DFT results

tetragonal Ru4Al3B2 [No. 123]
functional: r2SCAN
mean phonon frequency ⟨ω⟩ for Ru atoms: 204 cm⁻¹
mean phonon frequency ⟨ω⟩ for Al atoms: 307 cm⁻¹
mean phonon frequency ⟨ω⟩ for B atoms: 506 cm⁻¹